Task: estimate the r²SCAN with semicore states result for a Zn atom (bonded to 4 O at 1.89 to 1.96 Å) in amorphous InGaZnO4 of low density (4.75 g/cm³) (defect-free, quenched sample 5) (remark: such values missed their lab check; a learned potential made the glass).
Answer: C_Q (e²qQ/h) of ⁶⁷Zn 9.6 MHz